First-principles data

1. RhSbTe (No. 198), at 300 K: r2SCAN median free path (heat carriers) 74 nm, median speed (heat carriers) 2.4 km/s, median lifetime (heat carriers) 28 ps